Calculations on HfRhSn (P-62m) with r2SCAN yield an E_f of -0.76 eV per atom.
With r2SCAN, we obtain for Ag2AuZn (P4/mmm) an E_f of -0.09 eV per atom.
With r²SCAN+rVV10, we obtain for C20H11ClN2O2 (P-1) an E_f of -0.06 eV per atom.
With r2SCAN, we obtain for Ta3Sb(PO4)6 (R3) an E_f of -2.55 eV per atom.
With r²SCAN+U, we obtain for MnGa2O4 (manganese gallium oxide) (I-4) an E_f of -2.05 eV per atom.
With r2SCAN, we obtain for ScCo4Al3 (P4/mmm) an E_f of -0.46 eV per atom.
Calculations on YIrSb (Pnma) with r2SCAN yield an E_f of -1.01 eV per atom.
Calculations on Y2Au6Al3 (R-3c) with r2SCAN yield an E_f of -0.73 eV per atom.